First-principles data

InAg4Au, slab cut parallel to the (100) plane, about 13 Å thick (on the ordered crystal's own axes), with Cu for the outermost Ag by HSE06 => density of states within about 0.2 eV of the Fermi level 0.252 states/eV per atom
Tl3Sr (Pm-3m, #221) by LDA => density of states within about 0.2 eV of the Fermi level 0.639 states/eV per atom, mean Fermi velocity 8.137 10⁵ m/s
AlAgYLa (P4mm, #99) by PBEsol => density of states within about 0.2 eV of the Fermi level 0.743 states/eV per atom, mean Fermi velocity 3.075 10⁵ m/s, shear modulus (Hill average) 26.99 GPa, Young's modulus (Hill average) 70.63 GPa, elastic constant C11 80.43 GPa, elastic constant C12 43.98 GPa
tetragonal germanium phosphide(110) surface, 10.0 Å film by r2SCAN => density of states within about 0.2 eV of the Fermi level 0.321 states/eV per atom
TiTe2 (titanium ditelluride) (P6_3mc, #186), 2D form, 2 layers by LDA => density of states within about 0.2 eV of the Fermi level 0.484 states/eV per atom
LaNiGe2 (Pnma), (001) surface, 5.2 Å film by PBEsol (remark: doubtful) => density of states within about 0.2 eV of the Fermi level 0.567 states/eV per atom
Ga2IrSc(110) surface (Cmcm, #63), 11.5 Å film by PBEsol => density of states within about 0.2 eV of the Fermi level 0.495 states/eV per atom
AlCo2Zr2(010) surface (Immm, #71), 7.8 Å film by LDA => density of states within about 0.2 eV of the Fermi level 0.704 states/eV per atom
Y2NiGe (P21/m) by PBEsol => density of states within about 0.2 eV of the Fermi level 0.521 states/eV per atom, shear modulus (Hill average) 42.08 GPa, Young's modulus (Hill average) 108.4 GPa, Poisson's ratio (Hill average) 0.288, longitudinal speed of sound in a polycrystal 4.809 km/s, transverse speed of sound in a polycrystal 2.626 km/s
AlFe2Si(110) surface (P4/mmm, #123), 11.8 Å film by LDA => density of states within about 0.2 eV of the Fermi level 0.882 states/eV per atom, spin polarisation near the Fermi level -37.36 %, largest spin moment on one atom 1.408 μB
Ni4Ti(110) surface (I4/m, #87), 4.0 Å film by LDA (remark: doubtful: the average over energy may be far from the value at the Fermi level itself, and can even change the other way) => density of states within about 0.2 eV of the Fermi level 1.460 states/eV per atom
Ir2Ni (I4/mmm), (001) surface, 5.4 Å film by vdW-DF-C09 => density of states within about 0.2 eV of the Fermi level 1.587 states/eV per atom